formula, symmetry, system, theory, remark, result
Σ11(332) [1-10]-axis symmetric tilt boundary in face-centered cubic rhodium, -, -, r2SCAN + Landauer transport, this method missed its lab check, specific resistance 0.321 fΩ m²; mean electron reflection probability 41.8 %; Landauer conductance per area 1.300 ×10¹⁵ S/m²
gas-phase silylation RhCp(CO)2 + SiH4 → Rh(SiH3)(CO)2 + CpH, -, -, transition-state theory with Eckart tunneling on PW6B95-D3(BJ)//ωB97X-D3(BJ), not checked against measurements; a lower saddle may exist, "log10 of the rate constant in cm³ molecule⁻¹ s⁻¹ (100 °C, high-pressure limit) -32.6; log10 of the rate constant in cm³ molecule⁻¹ s⁻¹ (200 °C, high-pressure limit) -28.5; log10 of the rate constant in cm³ molecule⁻¹ s⁻¹ (300 °C, high-pressure limit) -25.9; log10 of the rate constant in cm³ molecule⁻¹ s⁻¹ (400 °C, high-pressure limit) -24.0"
the reaction CCCHCHCC* → CCHCHCC* + C* on Mo(321), -, -, r2SCAN+rVV10//rev-vdW-DF2, not checked against measurements, reaction energy (each species adsorbed separately) -0.28 eV
interstitial C at the metastable form of the coincidence interface of C54 TiSi2(001) with N-terminated wurtzite AlN(000-1), -, "one solute in every 0.79 nm², 4:9 surface cells coincident, 0.1° twist, AlN lattice strained by 2.5% and 1.9%, axes ordered from a (shortest) to c (longest)", DFT-r2SCAN, "not checked against measurements; an idealized interface, with no sites tried inside the AlN; the clean interface may be only metastable", segregation energy from an interstitial site in bulk TiSi2 (negative if bound) (most stable site) -2.05 eV
P2O5-SiO2 glass with an atomic ratio Si:P of 8:1 (model composition Si32P4O74), -, "reaction Si-O + HBr → Si-Br + H-O of one molecule with one Si-O bond, before reaction, molecule next to a 1.62 Å scissile bond chosen as representative, where the attacked silicon has 4 O ligands and the leaving oxygen binds 2 Si at 148° to the bond", r2SCAN+rVV10, the glass is a bond-switching model, Bader charge of the attacked Si 3.28 e; Bader charge of the leaving O -1.64 e; Bader charge of the molecule's Br -0.11 e; Bader charge of the transferred H 0.16 e
amorphous Al2O3 surface bearing 7.2 OH groups per nm², -, "reaction O-H* + MoO2Cl2 → O-MoO2Cl* + HCl at a full inhibitor layer of 1,2-ethanedithiol (bound by ethanedithiol + OH* → C2H5S2* + H2O; 2.7 per nm²), supercell area of 1.11 nm²", r2SCAN+rVV10, one patch of a glass that a learned potential made; the slab has a lower form, reacting H-Cl distance at the transition state 1.42 Å; reacting Mo-O distance at the transition state 1.92 Å; reacting O-H distance at the transition state 1.46 Å; reacting Mo-Cl distance at the transition state 2.74 Å
fluorinated silicate glass (SiOF) containing 7 at.% F (Si36F8O68 cell), -, "one NO molecule, at the bottleneck found in one amorphous cell, encircled by 9 Si and 9 O atoms, centered 1.58 Å from the closest unperturbed network atom, N and F making the closest contact at 2.38 Å", rev-vdW-DF2 on r2SCAN+rVV10 geometries, not checked against measurements; the glass is a bond-switching model; the search can miss sites where the gas takes an electron or reacts; a lower path may be missing, "barrier to permeation (highest point of the easiest path through the glass, relative to the free gas) 0.68 eV; barrier to diffusion (highest point of the easiest path through the glass, relative to the lowest site) 0.99 eV"
gas-phase dissociative electron attachment e⁻ + ZnEt(CF3) → Zn(CF3) + C2H5⁻, -, -, r2SCAN-D4//ωB97X-D3(BJ), not checked against measurements, thermochemical threshold energy at 0 K 3.08 eV
gas-phase dissociation SiMe2Ph → SiMePh + CH3, -, -, ωB97M-V//ωB97X-D3(BJ), not checked against measurements, bond dissociation energy at 0 K 2.55 eV
C, "Fd-3m, cubic", "(111)[-1-12] shear loading, all other σ_ij = 0", DFT-r2SCAN, -, strain energy (at 1.4% shear strain) 1.8 meV/atom; strain energy (at 3.5% shear strain) 11.5 meV/atom; strain energy (at 7% shear strain) 46.7 meV/atom; strain energy (at 10.5% shear strain) 106.3 meV/atom; strain energy (at 14% shear strain) 190.6 meV/atom; strain energy (at 17.5% shear strain) 299.3 meV/atom
V, "Im-3m, cubic", "migration of the N interstitial, N in 4-fold V coordination at the rate-determining saddle point for three-dimensional diffusion", DFT-r2SCAN, "run without spin, though r2SCAN would give the crystal moments", shortest N-V distance 1.91 Å; distance of N from the nearest ideal V site 1.67 Å; length of N's hop 1.49 Å
L12 AlZr3, -, r2SCAN lattice parameters and atomic positions, LAK + Boltzmann transport with a constant mean free path, the same calculation in r2SCAN missed its lab check; the mean Hall coefficient's sign depends on the scattering that is assumed, ordinary weak-field Hall coefficient at 295 K (negative if electron-like) 3.19 ×10⁻¹⁰ m³/C
Si28B24N54C8H10 model of amorphous SiBCN with 8 at.% hydrogen, -, "reaction Si-N + H2O → Si-OH + H-N of one molecule with one Si-N bond, lowest-lying among such bonds considered", r2SCAN+rVV10, "barely checked against measurements; the glass is a bond-switching model; this glass's gap and easiest reactions may be those of defects; probably about 0.2 eV too low, to judge by coupled cluster on molecules; the molecule may have easier ways to react", transition-state energy (relative to the free gas and the empty glass) -0.65 eV
Ni(EtCp) adsorbed on Al/Ni-terminated NiAl(110), -, -, rev-vdW-DF2, this method missed its lab check, "formation energy (against Ni(s), CH4(g) and H2(g)) 5.94 eV"
Si–N bond-breaking reaction between H2PO4⁻ and a cluster mimicking silicon nitride (Si(NHSiH3)2(OH)-NHSiH3) under aqueous conditions, -, "3 additional explicit waters, etchant concentration 1 mol/L, associative mechanism, alternative to the lowest-energy path located", ωB97M-V/C-PCM//B3LYP-D4, this method missed its lab check; ωB97M-V's Si-N barriers are far below those from measured etch rates, Gibbs energy barrier at 25 °C (largest rise from the reactants or any minimum reached first) 60.8 kJ/mol
Zr–N bond breaking by acid (H3O⁺) hydrolysis at an oxidized zirconium nitride surface in water (cluster model: Zr(OH)3-NH2), -, "3 extra explicit H2O, [etchant] = 1 M, hydrolysis pathway", PBE0-D3(BJ)/SMD//B3LYP-D4, "this method missed its lab check; the change with temperature is unreliable; the metal has fewer neighbors than in many solids, so may react far more easily than its film; the metal may hold too few waters; ωB97M-V's barriers on metals are below measured ones", "log10 of the Eyring rate per bond in s⁻¹ (80 °C, 1 mol/L of etchant) 5.5; log10 of the Eyring rate per bond in s⁻¹ (160 °C, 1 mol/L of etchant) 6.9"
O_i in low-density a-InGaZnO4 (ρ = 5.24 g/cm³), -, "site forming a peroxide in charge state 0, one O bonded to two Ga (1.94 and 1.97 Å), the other to Zn (1.97 Å) and In (2.34 Å)", HISS, "a learned potential made the glass; not checked against measurements, and a related check on crystals missed; one site in one model; includes a lasting rearrangement of the glass", transition level below conduction band (0/-2) 1.28 eV; transition level above valence band (0/-2) 2.25 eV
Al2SiO5 in the amorphous state, -, "reaction Al-O + H2O → Al-OH + H-O of one molecule with one Al-O bond, at one 1.7 Å bond picked for a low transition state and for a low product, with the attacked Al bonded to 4 O, and the leaving O to 2 Al at an angle of 126° to the bond, at the transition state", r2SCAN+rVV10, a learned potential made the glass; other bonds change too; the attacked bond doesn't fully break, imaginary wavenumber with the rest of the glass held still 139 cm-1; distance from the attacked Al to the leaving O 1.75 Å; distance from the attacked Al to the molecule's O 2.77 Å; distance from the molecule's O to the transferred H 1.17 Å; distance from the leaving O to the transferred H 1.27 Å
gas-phase dissociative ionization e⁻ + CH2=CMeCOOMe → CH3OC(O)CCH2 + CH3⁺ + 2 e⁻, -, parent molecule: methyl methacrylate, CCSD(T)//ωB97X-D3(BJ), -, thermochemical threshold energy at 0 K 14.20 eV
atomic nitrogen on the bare Ni(111) surface, -, adsorbate density 1.20 nm^-2, r2SCAN+rVV10, -, shortest bond from adsorbate N to surface Ni 1.75 Å
TaC, "Fm-3m, cubic", "hydrogen atoms randomly occupying carbon lattice sites, 6% of C sites, equivalent to 2.9 per 100 total lattice sites", DFT-PBEsol, -, density 14.6 g/cm³; volume change from the perfect crystal with as many sites (uncertain by 0.5 points or more) -0.4 %
amorphous In-Ga-Zn-O (In:Ga:Zn = 2:1:2), -, "Zn atom (bonded to 4 O at 1.88 to 2.17 Å), quenched sample no. 1, free of defects", LAK on r2SCAN geometries, such values missed their lab check; a learned potential made the glass, quadrupole coupling C_Q of ⁶⁷Zn -27.4 MHz
AlN, -, "C in an interstitial position (C_i), charge +1, spin 1/2, about Cs symmetry, nucleus: Al with 4 N at 1.84 to 1.91 Å, 1.91 Å from the atom with the most spin", r2SCAN on HSE06 geometries, -, quadrupole coupling eQVzz/h of ²⁷Al 14.8 MHz; net spin on the atom (in its Voronoi cell) 0.000 electrons
AsH2 + I⁺ + 2e⁻ channel in the electron ionization of gas-phase AsH2I, -, -, ωB97M-V//ωB97X-D3(BJ), not checked against measurements, thermochemical threshold energy at 0 K 12.27 eV